First-principles data

## orthorhombic HfZrMo2N4 (Pmm2)
LDA results
density of states within about 0.2 eV of the Fermi energy: 0.322 states/eV per atom

## Ti3SnS8, 2D sheet
PBEsol results
remark: doubtful
density of states within about 0.2 eV of the Fermi energy: 0.081 states/eV per atom

## Ni4AuCuSn2 (R-3m)
LDA results
density of states within about 0.2 eV of the Fermi energy: 0.476 states/eV per atom

## monoclinic AlAg (C2/m)
PBE results
density of states within about 0.2 eV of the Fermi energy: 0.368 states/eV per atom
Fermi-surface average of vF: 9.411 10⁵ m/s